DFT results

- Mo2Rb3Br9 (space group P63/mmc, hexagonal): r2SCAN+U+rVV10 shear modulus 5 GPa, Young's modulus 12 GPa
- C15 Pt2Sr: r2SCAN+rVV10 shear modulus 59 GPa, Young's modulus 155 GPa
- Ba5Sb3O (space group I4/mcm, tetragonal): r2SCAN+rVV10 shear modulus 21 GPa, Young's modulus 52 GPa
- Ca6YMnB6O18 (space group P-1, triclinic): r2SCAN+U shear modulus 39 GPa, Young's modulus 97 GPa
- Pd2MgSi (space group Pnma, orthorhombic): r2SCAN+rVV10 shear modulus 25 GPa, Young's modulus 69 GPa
- BaSb2O7B2 (space group Pnma, orthorhombic): r2SCAN shear modulus 14 GPa, Young's modulus 36 GPa
- Ni34Re3O40 (space group I4/mmm): r2SCAN+U shear modulus 91 GPa, Young's modulus 236 GPa
- InCdPS (space group Pmn21, orthorhombic): r2SCAN shear modulus 25 GPa, Young's modulus 65 GPa
- Li2Mn3(BO3)3 (space group P1): r2SCAN+U shear modulus 33 GPa, Young's modulus 88 GPa
- GaZn2Hf (space group P4/mmm, tetragonal): r2SCAN+rVV10 shear modulus 80 GPa, Young's modulus 198 GPa
- TiGeSb (space group P4/nmm, tetragonal): r2SCAN+rVV10 shear modulus 89 GPa, Young's modulus 211 GPa
- Cu2PbSiS4 (space group P3221, trigonal): r2SCAN shear modulus 27 GPa, Young's modulus 70 GPa